Crystal & Symmetry & Theory & Remark & Result \\
\hline
NTe$_{2}$O$_{7}$ & Pnma, orthorhombic & r2SCAN+rVV10 & - & states at Fermi level with spin-orbit coupling 0.21 per eV per atom \\
PdBa$_{2}$O$_{2}$F$_{2}$ & I4/mmm, tetragonal & r²SCAN & - & net moment 0.02 μB/atom \\
BeCdS$_{2}$ & I-42d, tetragonal & r²SCAN & - & gap slope with pressure 42.3 meV/GPa; computed gap slope with log volume -3.21 eV; computed least direct gap slope with log volume -3.21 eV; hydrostatic bulk modulus 75.9 GPa \\
NdErO$_{2}$CN$_{2}$ & P3m1, trigonal & HSE & 4f levels left out & computed band gap 5.09 eV \\
Zn2SnS4 & I-42m & HSE & - & computed least direct gap 2.82 eV; computed band gap with spin-orbit coupling 2.81 eV; computed least direct gap with spin-orbit coupling 2.81 eV \\
NaAcSe2 & I41/amd & r2SCAN+rVV10 & - & hole mass (in the ab plane) 0.96 m_e; hole mass (along c) 7.2 m_e \\
SnRh$_{2}$Zr$_{2}$ & P4/mbm, tetragonal & r²SCAN & - & states at Fermi level with spin-orbit coupling 0.46 per eV per atom \\
BiHf & P2$_{1}$3, cubic & r²SCAN & - & permittivity at 633 nm (ε1) 8.4; permittivity at 633 nm (ε2) 19 \\
BaCaLa2 & P4mm & r²SCAN & - & nearest neighbours (La–La) 3.67 Å; nearest neighbours (Ba–Ba) 3.92 Å; nearest neighbours (Ca–Ca) 3.92 Å \\
C$_{5}$H$_{4}$Cl$_{2}$N$_{2}$O & Pna2$_{1}$, orthorhombic & r2SCAN+rVV10 & - & field gradient Vzz (O) -19.8 ×10²¹ V/m²; field gradient's asymmetry (O) 0.89; quadrupole coupling size (O) 12.3 MHz; highest NQR line (O) 3.30 MHz \\
Rh$_{6}$CrTa & P4/mmm, tetragonal & r²SCAN & - & plasma frequency 4.39 eV; rms Fermi velocity 3.69 ×10⁵ m/s; resistivity times mean free path 10.3 ×10⁻¹⁶ Ω m²; lowest plasma frequency 4.11 eV; highest plasma frequency 4.89 eV; resistivity times mean free path along best axis 8.19 ×10⁻¹⁶ Ω m² \\
Pr5Ru3Al2 & I213 & r²SCAN & - & electrons per atom (filled shells, Pr 5d) 2.2; band centre from the Fermi level (filled shells, Pr 5d) -1.92 eV; electrons per atom (filled shells, Ru 4d) 7.5; band centre from the Fermi level (filled shells, Ru 4d) -1.91 eV; electrons per atom (filled shells, Al 3p) 2.0; band centre from the Fermi level (filled shells, Al 3p) -2.25 eV \\
V$_{3}$Sr$_{5}$O$_{13}$ & P6$_{3}$/m, hexagonal & r²SCAN & - & hole mass (in the ab plane) 9.4 m_e \\
Sr3Au2Bi2 & C2/m & r2SCAN+rVV10 & - & absorption of a small sphere in water (400 to 700 nm) 16 μm²/μm³; absorption of a small sphere in water (700 to 1350 nm) 9.8 μm²/μm³ \\
UScF$_{6}$ & Fm-3m, cubic & r2SCAN+U & - & volume 20.6 Å³/atom \\
cesium trivanadate & P2$_{1}$/m, monoclinic & r²SCAN & - & energy of formation -2.54 eV/atom \\
C15H17N3 & P-1 & r2SCAN+rVV10 & - & distance to the next valence band 0.02 eV \\
C9H21O4P & P63 & r2SCAN+rVV10 & - & energy above hull 126 meV/atom; cohesive energy 4.23 eV/atom; density 1.34 g/cm³ \\
Sn$_{4}$IrRhEu$_{2}$ & Amm2, orthorhombic & r²SCAN & - & resistivity times mean free path along worst axis 27.7 ×10⁻¹⁶ Ω m²; spin polarisation of current -34 % \\
AlNbTi & Pnma, orthorhombic & r²SCAN & - & resistivity times mean free path along worst axis 23.4 ×10⁻¹⁶ Ω m² \\
BiAcOS$_{2}$ & P4/nmm, tetragonal & r²SCAN & - & distance to the next valence band 0.00 eV \\
ScHSe & P-6m2, hexagonal & HSE & - & computed least direct gap 1.48 eV; computed band gap with spin-orbit coupling 1.46 eV \\
Nb5Pt4Au & P4/mmm & r²SCAN & - & resistivity times mean free path along worst axis 14.9 ×10⁻¹⁶ Ω m² \\
AgMo$_{2}$Hf$_{3}$ & P4/mmm, tetragonal & r²SCAN & - & permittivity at 633 nm (ε1) -3.6; permittivity at 633 nm (ε2) 13 \\